Computed values

[DFT-HSE06] H_i point defect near the interface of a-Al₂O₃ on a-Si₃N₄, 2.4 Å into the amorphous Si3N4 from interface 2, bonded to 1 N at charge +1, bonded to 1 Si at charge -1 (remark: one site in one model; a metastable level; not converged with the cell's size; this method missed its lab check): energy of the vertical 0 → -1 charge transition level measured from the valence band edge of amorphous Si₃N₄ = 1.47 eV, lattice relaxation energy following the vertical 0 → -1 transition = 0.91 eV, total mass-weighted displacement, 0/-1 = 1.8 amu^½ Å
[DFT-HSE06] regular N atom (as a self-trapping site) near the interface of SiO2 on Si3N4, 6.2 Å into the amorphous Si3N4 from interface 2, at a site bonded to 3 Si (remark: one site in one model; one charge is only metastable; the glass itself may hold the carrier; the carrier is trapped on other atoms nearby; this method missed its lab check): energy of the vertical +1 → 0 charge transition level measured from the valence band edge of amorphous Si₃N₄ = 0.90 eV, lattice relaxation energy following the vertical +1 → 0 transition = 0.93 eV, total mass-weighted displacement, +1/0 = 1.4 amu^½ Å